Simulation summary

a 4-layer stack of WSe2 in AbA BcB AbA BcB stacking (sites lettered from the bottom, anions in capitals, in an applied vertical field D/ε0, positive upward, atoms held fixed, steps are vacuum above minus below, without the applied field's own drop) was studied in rev-vdW-DF2 (remark: not checked against measurements), where its electrostatic potential step at 2 V/nm equals 4484.2 mV.
Within rev-vdW-DF2, the AbA CaC AbA polytype of 3-layer H-MoTe2 (registry given bottom first, anions in caps, applied E_z = D/ε0 with z pointing up, frozen ions, vacuum potential offset is upper side minus lower side, applied ramp subtracted) (remark: not checked against measurements) is found to have an electrostatic potential step at 2 V/nm of 3839.7 mV.